{"compound": "HgMgZnSe3", "space_group": "P1", "method": "PBEsol+D3(BJ)", "remark": "doubtful: it includes the strain energy of another functional's geometry", "mixing energy relative to HgZn2Se3 and HgMg2Se3 in the Imm2 structure [meV per atom]": 6.147}